| Compound | Symmetry | Case | Functional | Remark | Magnetic moment per atom [Bohr magnetons per atom] | measured |
|---|---|---|---|---|---|---|
| H$_2$Mn$_2$O$_3$ | P-3m1, trigonal | - | HSE | not the ground state | 1.43 | - |
| In$_2$Pu | Cmmm, orthorhombic | - | HSEsol | not the ground state | 0.00 | - |
| AlNi$_3$U$_2$ | P6$_3$/mmc, hexagonal | - | OFR2 | - | 0.44 | - |
| Ti4NbCo5 | P4/mmm | - | WC | - | 0.16 | - |
| V4O9 | Pnma | +1.5% uniaxial strain along [010] | HISS | - | 0.15 | - |
| Ir$_2$Eu$_6$N$_6$O | R-3, rhombohedral | - | PBE+U | - | 2.67 | - |
| CoMn$_3$ | P-4m2, tetragonal | - | BEEF-vdW | - | 0.00 | - |
| MnAu2Ag6 | P-1 | -2% uniaxial strain along [100] | HISS | - | 0.52 | - |
| NiPrSi | P4/nmm, tetragonal | - | r2SCAN-L | 4f moments left out | 0.09 | - |
| Mg$_3$Au$_4$Mn | I4/mmm, tetragonal | - | MS-PBEl | - | 0.53 | - |
| CoMn | Pm-3m, cubic | +4.5% strain applied along the [001] axis | GGA-PBEsol | - | 2.00 | - |
| Fe$_2$CuAuO$_4$ | P-6m2, hexagonal | (0001) biaxial strain, ε$_∥$ = +2.4%, ε$_⊥$ = 0 | GGA-PBEsol | doubtful: it relaxed to a cell whose proportions differ from the given one's by over 8% | 0.26 | - |
| AgPd$_3$AuNi | P-6m2, hexagonal | - | optPBE-vdW | - | 0.17 | - |
| TiMn$_2$NiO$_6$ | R3, rhombohedral | - | HSE | - | 0.60 | - |
| CuCo$_3$ | P-6m2, hexagonal | biaxially strained by -1.6% in the (0001) plane | DFT-LDA | - | 1.12 | - |
| RuAu$_3$F$_7$ | Imm2, orthorhombic | - | DFT-LDA | - | 0.22 | - |
| LiCrTe2 | P-3m1 | spins parallel | r²SCAN | - | 0.75 | - |
| Fe6SnSi | P4/mmm | spins ferromagnetic | PBEsol+SOC | - | 1.38 | - |
| ZnMnBa$_2$O$_2$SeS | P3m1, trigonal | - | r²SCAN | - | 0.62 | - |
| GdY2Ag3In3 | Amm2 | +1% biaxial strain in the (001) plane | GGA-PBEsol | - | 0.79 | - |
| CuCo | P3m1, trigonal | - | GGA-PBEsol | - | 0.77 | - |
| CrBiI$_6$ | C2, monoclinic | - | LDA (VWN) | - | 0.38 | - |
| Ag$_2$Cr | I4/mmm, tetragonal | - | MN15-L | - | 0.00 | - |
| CrCsAs$_2$S$_7$ | C2, monoclinic | using the CsCrP$_2$S$_7$ cell parameters | GGA-PBEsol | - | 0.27 | - |
| Co$_2$MnGe | Fm-3m, cubic | biaxially strained by +2% in the (111) plane | DFT-LDA | - | 1.25 | unstrained Co2MnGe (Fm-3m): saturation moment per atom 1.27 μB (low temperature compared to Tc, SQUID magnetometry) |
| Pd3NiAu2 | P4/mmm | on the lattice of Pd3NiCu2 | LDA (VWN) | - | 0.11 | - |
| tetragonal CuCe2O4 | I4/mmm, no. 139 | - | PBEsol+SOC | - | 0.18 | - |
| Fe$_5$Mn$_2$Ti | I4/mmm, tetragonal | - | GGA-PBEsol | doubtful: it relaxed to a cell whose proportions differ from the given one's by over 8% | 0.57 | - |
| Pd$_3$FeB$_4$ | Pmm2, orthorhombic | 120° magnetic spiral | GGA-PBEsol | - | 0.00 | - |
| NiTmGe | P6$_3$/mmc, hexagonal | using the TmAuGe cell parameters | SCAN+rVV10 | - | 0.58 | - |
| Lu2IrCo | P4/mmm | at 2.5 GPa | LAK | - | 0.13 | - |
| NiFeSe | P-3m1, trigonal | - | r2SCAN+rVV10 | - | 1.17 | - |